Crystal	Symmetry	Functional	Remark	Heat of formation [eV per atom]
ordered KSbS₀.₅Te₀.₅Se	P1	PET-OMat-S (machine-learned potential)	-	-0.67
Pd4SeS7	P3m1	vdW-DF3-opt1	doubtful: it includes the strain energy of another functional's geometry	-0.35
Ba₄GaGe₇	P6̄m2	HSE06	-	-0.49
Sc4Rh8Zn2InGe	C2/m	r2SCAN	-	-0.91
Ca₂N₂I	C2/c	optPBE-vdW	doubtful: it includes the strain energy of another functional's geometry	-1.16
LaPdSn₂	Cmcm	MACE-MPA-0 (machine-learned potential)	-	-0.79
Ba₂Cu₂HfS₅	C2/m	PBEsol	-	-1.51
Cs2SiH2F4	C2/m	WC	doubtful: it includes the strain energy of another functional's geometry	-2.18
Fe₆Ge₂P	P6̄2m	HSE06	doubtful: it includes the strain energy of another functional's geometry	-0.03
Ni3V2O8	Cmce	HSE06	-	-2.04
Sr₄InAu₃N₄	I4mm	HSE06	doubtful: it includes the strain energy of another functional's geometry	-0.16
Ca₃PdAl₃Ge₂	P6̄2m	r2SCAN+SOC	doubtful: it includes the strain energy of another functional's geometry	-0.70